Computed values

Calculations on trigonal SiP (P-3m1) with HSE06 yield a magnetic moment of 0.00 μB per atom.
Calculations on rhombohedral MgSb2Te4 (R-3m) with strained cells' stresses (r2SCAN+rVV10) yield a longitudinal modulus, as AMSET was given it of 59 GPa.